- Y3AgCuAuTe6 [P3], temperature: 900, bands: hse06, carriers: holes, doping: 19: AMSET without the carriers' screening of phonons (r2SCAN's bands fitted to HSE06's, with spin-orbit coupling) mobility of holes at 900 K by AMSET 22 cm²/(V s), mobility of holes at 900 K by AMSET along the second-best axis 22 cm²/(V s), share of polar phonons in the pure crystal's scattering of holes at 900 K 97 %, rate at which polar phonons scatter holes in the pure crystal at 900 K 174.0 per ps, mobility with 10¹⁹ holes per cm³ at 900 K by AMSET 21 cm²/(V s), conductivity with 10¹⁹ holes per cm³ at 900 K by AMSET 33 S/cm
- Sb$_{2}$TeS$_{2}$ [Pnma], temperature: 900, bands: hse06, carriers: holes, doping: 19: AMSET without the carriers' screening of phonons (r2SCAN's bands fitted to HSE06's, with spin-orbit coupling) mobility of holes at 900 K by AMSET 1 cm²/(V s), mobility of holes at 900 K by AMSET along the second-best axis 1 cm²/(V s), share of polar phonons in the pure crystal's scattering of holes at 900 K 92 %, rate at which polar phonons scatter holes in the pure crystal at 900 K 715.7 per ps, mobility with 10¹⁹ holes per cm³ at 900 K by AMSET 1 cm²/(V s), conductivity with 10¹⁹ holes per cm³ at 900 K by AMSET 2 S/cm
- Ag$_{2}$AuGe$_{2}$Si$_{3}$P$_{6}$ [I$\bar{4}$2m], temperature: 900, bands: hse06, carriers: holes, doping: 19: AMSET without the carriers' screening of phonons (r2SCAN's bands fitted to HSE06's, with spin-orbit coupling) mobility of holes at 900 K by AMSET 45 cm²/(V s), mobility of holes at 900 K by AMSET along the second-best axis 50 cm²/(V s), share of polar phonons in the pure crystal's scattering of holes at 900 K 79 %, rate at which polar phonons scatter holes in the pure crystal at 900 K 44.4 per ps, mobility with 10¹⁹ holes per cm³ at 900 K by AMSET 40 cm²/(V s), conductivity with 10¹⁹ holes per cm³ at 900 K by AMSET 67 S/cm
- HgZnTe$_{2}$ [P$\bar{4}$m2]: AMSET without the carriers' screening of phonons (r2SCAN's bands fitted to HSE06's, with spin-orbit coupling) mobility of holes at 900 K by AMSET 16 cm²/(V s), peak power factor with holes at 900 K by AMSET 14.4 μW/(cm K²), Seebeck coefficient with 10¹⁹ holes per cm³ at 900 K by AMSET 403 μV/K, peak figure of merit with holes at 900 K for an assumed lattice 0.74, mobility of holes at 900 K by AMSET along the second-best axis 16 cm²/(V s), rate at which polar phonons scatter holes in the pure crystal at 900 K 187.6 per ps
- Ag$_{2}$BeGeTe$_{4}$ [I$\bar{4}$], temperature: 900, bands: hse06, carriers: holes, doping: 19: AMSET without the carriers' screening of phonons (r2SCAN's bands fitted to HSE06's, with spin-orbit coupling) mobility of holes at 900 K by AMSET 51 cm²/(V s), mobility of holes at 900 K by AMSET along the second-best axis 50 cm²/(V s), share of polar phonons in the pure crystal's scattering of holes at 900 K 86 %, rate at which polar phonons scatter holes in the pure crystal at 900 K 57.5 per ps, mobility with 10¹⁹ holes per cm³ at 900 K by AMSET 40 cm²/(V s), conductivity with 10¹⁹ holes per cm³ at 900 K by AMSET 64 S/cm
- In6S7 [P21/m], temperature: 900, bands: hse06, carriers: holes, doping: 19: AMSET without the carriers' screening of phonons (r2SCAN's bands fitted to HSE06's, with spin-orbit coupling) mobility of holes at 900 K by AMSET 5 cm²/(V s), mobility of holes at 900 K by AMSET along the second-best axis 6 cm²/(V s), share of polar phonons in the pure crystal's scattering of holes at 900 K 95 %, rate at which polar phonons scatter holes in the pure crystal at 900 K 471.9 per ps, mobility with 10¹⁹ holes per cm³ at 900 K by AMSET 5 cm²/(V s), conductivity with 10¹⁹ holes per cm³ at 900 K by AMSET 8 S/cm
- ThCoBi [F$\bar{4}$3m], temperature: 900, bands: hse06, carriers: holes, doping: 19: AMSET without the carriers' screening of phonons (r2SCAN's bands fitted to HSE06's, with spin-orbit coupling) mobility of holes at 900 K by AMSET 18 cm²/(V s), mobility of holes at 900 K by AMSET along the second-best axis 18 cm²/(V s), share of polar phonons in the pure crystal's scattering of holes at 900 K 96 %, rate at which polar phonons scatter holes in the pure crystal at 900 K 94.6 per ps, mobility with 10¹⁹ holes per cm³ at 900 K by AMSET 17 cm²/(V s), conductivity with 10¹⁹ holes per cm³ at 900 K by AMSET 28 S/cm
- LiGa$_{6}$Si [Cmce], temperature: 900, bands: hse06, carriers: holes, doping: 19: AMSET without the carriers' screening of phonons (r2SCAN's bands fitted to HSE06's, with spin-orbit coupling) mobility of holes at 900 K by AMSET 36 cm²/(V s), mobility of holes at 900 K by AMSET along the second-best axis 42 cm²/(V s), share of polar phonons in the pure crystal's scattering of holes at 900 K 93 %, rate at which polar phonons scatter holes in the pure crystal at 900 K 90.0 per ps, mobility with 10¹⁹ holes per cm³ at 900 K by AMSET 33 cm²/(V s), conductivity with 10¹⁹ holes per cm³ at 900 K by AMSET 53 S/cm
- Si$_{19}$C$_{4}$ [P$\bar{4}$3n], temperature: 900, bands: hse06, carriers: holes, doping: 19: AMSET without the carriers' screening of phonons (r2SCAN's bands fitted to HSE06's, with spin-orbit coupling) mobility of holes at 900 K by AMSET 106 cm²/(V s), mobility of holes at 900 K by AMSET along the second-best axis 106 cm²/(V s), share of polar phonons in the pure crystal's scattering of holes at 900 K 83 %, rate at which polar phonons scatter holes in the pure crystal at 900 K 15.6 per ps, mobility with 10¹⁹ holes per cm³ at 900 K by AMSET 49 cm²/(V s), conductivity with 10¹⁹ holes per cm³ at 900 K by AMSET 79 S/cm
- Li₂HfTiRhIrGeSi [R3m], temperature: 900, bands: hse06, carriers: holes, doping: 19: AMSET without the carriers' screening of phonons (r2SCAN's bands fitted to HSE06's, with spin-orbit coupling) mobility of holes at 900 K by AMSET 8 cm²/(V s), mobility of holes at 900 K by AMSET along the second-best axis 9 cm²/(V s), share of polar phonons in the pure crystal's scattering of holes at 900 K 92 %, rate at which polar phonons scatter holes in the pure crystal at 900 K 147.3 per ps, mobility with 10¹⁹ holes per cm³ at 900 K by AMSET 7 cm²/(V s), conductivity with 10¹⁹ holes per cm³ at 900 K by AMSET 12 S/cm
- TlCu$_{3}$S$_{2}$ [P2$_{1}$/c]: AMSET without the carriers' screening of phonons (r2SCAN's bands fitted to HSE06's, with spin-orbit coupling) mobility of holes at 900 K by AMSET 2 cm²/(V s), peak power factor with holes at 900 K by AMSET 6.3 μW/(cm K²), Seebeck coefficient with 10¹⁹ holes per cm³ at 900 K by AMSET 523 μV/K, peak figure of merit with holes at 900 K for an assumed lattice 0.45, mobility of holes at 900 K by AMSET along the second-best axis 1 cm²/(V s), rate at which polar phonons scatter holes in the pure crystal at 900 K 523.2 per ps
- Cs$_{4}$NbInP$_{4}$ [P2$_{1}$2$_{1}$2], temperature: 900, bands: hse06, carriers: holes, doping: 19: AMSET without the carriers' screening of phonons (r2SCAN's bands fitted to HSE06's, with spin-orbit coupling) mobility of holes at 900 K by AMSET 1 cm²/(V s), mobility of holes at 900 K by AMSET along the second-best axis 1 cm²/(V s), share of polar phonons in the pure crystal's scattering of holes at 900 K 95 %, rate at which polar phonons scatter holes in the pure crystal at 900 K 1012.8 per ps, mobility with 10¹⁹ holes per cm³ at 900 K by AMSET 1 cm²/(V s), conductivity with 10¹⁹ holes per cm³ at 900 K by AMSET 1 S/cm